First-principles data

HSE06 predicts that a C atom (bonded to 1 H at 1.09 Å and 2 C at 1.53 Å; 0.7 Å from the defect's centre; 0.7 Å into the 4H-SiC from the interface at the Si face (0001) of 4H-SiC) at a regular C-C bond with added H (charge 0; spin moment 1 μB; 1.0 Å into the 4H-SiC from the interface at the Si face (0001) of 4H-SiC) in a stack of SiO2/4H-SiC stack with (0001) and (000-1) interfaces (model 4) (remark: one small model of the interface; the passivant doesn't stay bonded at the defect; the named bond stays whole, and another breaks) has an intrinsic-atomic-orbital (IAO) charge of C (ground state) of -0.22 e.